DFT results

At the r²SCAN level, AgEuIn (Imm2) shows a ħω_p of 2.40 eV, an RMS Fermi velocity of 2.87 ×10⁵ m/s, a bulk resistivity × electron mean free path of 27.4 ×10⁻¹⁶ Ω m², a ħω_p,min of 1.61 eV, a largest intraband plasma frequency of 3.14 eV and a ρλ along the most favorable axis of 17.2 ×10⁻¹⁶ Ω m².

At the r²SCAN level, In$_3$Mg$_{12}$Pt (P4/mmm) shows a ħω_p of 6.46 eV, an RMS Fermi velocity of 9.45 ×10⁵ m/s, a bulk resistivity × electron mean free path of 11.6 ×10⁻¹⁶ Ω m², a ħω_p,min of 5.90 eV, a largest intraband plasma frequency of 6.72 eV and a ρλ along the most favorable axis of 10.8 ×10⁻¹⁶ Ω m².

According to r²SCAN, IrMo$_3$Ta$_6$ (P2$_1$/m) has a ħω_p of 4.47 eV, an RMS Fermi velocity of 4.94 ×10⁵ m/s, a bulk resistivity × electron mean free path of 13.1 ×10⁻¹⁶ Ω m², a ħω_p,min of 4.34 eV, a largest intraband plasma frequency of 4.64 eV and a ρλ along the most favorable axis of 12.1 ×10⁻¹⁶ Ω m².

At the r²SCAN level, Ag$_2$InMg (Fm-3m) shows a ħω_p of 7.83 eV, an RMS Fermi velocity of 14.8 ×10⁵ m/s and a bulk resistivity × electron mean free path of 12.1 ×10⁻¹⁶ Ω m².